DFT results

Td-tungsten ditelluride, Cl at the Te position (site 3 of 4), 1/16 substitution by optB88-vdW (remark: doubtful: it includes the strain energy of another functional's geometry) → ΔE_sub -0.79 eV
rhodochrosite (manganese carbonate) [R-3c], Ga at the Mn position, 1/8 substitution by r2SCAN (remark: doubtful: it includes the strain energy of another functional's geometry) → ΔE_sub 2.78 eV